Within SevenNet-l3i5+D3(BJ) (machine-learned potential), trigonal TiAs2O6ClF (#143) is found to have a formation enthalpy of -1.71 eV/atom.
Within DFT-LDA, cubic MgLa2Al (#225) (constrained to the MgY2Al lattice) is found to have an average DOS within approximately ±0.2 eV of the Fermi level of 0.661 states/eV per atom and an average electron speed at the Fermi level of 3.998 10⁵ m/s.
Within r²SCAN, trigonal ScGaWO6 (#163) is found to have a min. optical phonon freq. at Γ (imag. as negative) of 60.97 cm^-1.
Within GGA-PBEsol, cubic LiZrIrSi (#216) (remark: without LO-TO splitting) is found to have a highest-frequency Γ mode without LO–TO splitting of 421 cm^-1.
monoclinic CsRbAl2S4 (#5) (-3% [010] uniaxial strain) was studied in MS0, where its cell volume per atom equals 30.3 Å3/atom.
Within TM, tetragonal Nb3Ru4Cu (#139) is found to have an average DOS within approximately ±0.2 eV of the Fermi level of 0.323 states/eV per atom.
Within PET-OMAD-S (machine-learned potential), Ba2SeTe (R-3m) is found to have a compression modulus of 34 GPa.
Within GGA-PBEsol, TiVCo2As2 (P-4m2) is found to have a compression modulus of 183 GPa.
Within AM05, Fe2RuGa3 (P4/mmm) is found to have an average DOS within approximately ±0.2 eV of the Fermi level of 0.996 states/eV per atom, a spin polarization near the Fermi level of -55.04 % and a largest local spin magnetic moment μ_spin of 0.856 μB.
tetragonal scheelite BiVO4 (I41/a) (+2% uniaxial strain along [001]) was studied in r²SCAN, where its min. optical phonon freq. at Γ (imag. as negative) equals 45.00 cm^-1, its average ε_∞ equals 6.384, its directionally averaged long-wavelength refractive index equals 2.527 and its birefringence (n_e − n_o) equals -0.208. In experiments on unstrained BiVO4 (phase not stated), the refractive index is 2.45 (single crystal, at 670 nm, mean refractive index).
Within r²SCAN, YAgHfS4 (Imma) (remark: without LO-TO splitting) is found to have a highest-frequency Γ mode without LO–TO splitting of 349 cm^-1.
BaSrCuO2Se (I4/mmm) (+0.5% biaxial strain in the (001) plane) was studied in HSE, where its average DOS within approximately ±0.4 eV of the Fermi level equals 0.233 states/eV per atom, its strain energy equals 0.616 meV/atom and its ⟨σ_∥⟩ (tension positive) equals 1.015 GPa.
NiPtBi2 (P-3m1) was studied in SevenNet-0 (machine-learned potential) (remark: without LO-TO splitting), where its highest-frequency Γ mode without LO–TO splitting equals 162 cm^-1.
Within HSEsol, NbPd2 (I4/mmm) is found to have an average DOS within approximately ±0.2 eV of the Fermi level of 0.400 states/eV per atom and an average electron speed at the Fermi level of 5.221 10⁵ m/s.
Within GGA-PBEsol, TiFeCoSi (F-43m) is found to have a cell volume per atom of 11.3 Å3/atom.
Al2BPAs2 (P3m1) (at 12 GPa) was studied in r²SCAN (remark: without LO-TO splitting), where its highest-frequency Γ mode without LO–TO splitting equals 704 cm^-1.